platinum dialuminide (Fm-3m, cubic), Zn impurity, rich limits set by the pure elements or spontaneous vacancies, ignoring other compounds by DFT (r2SCAN) (remark: this method missed its lab check) => Q (V_Al mechanism, equilibrium, Pt-rich, from the most stable site) 2.01 eV, equilibrium E_a for Al-vacancy-assisted diffusion from the ground-state site, Al-rich 4.61 eV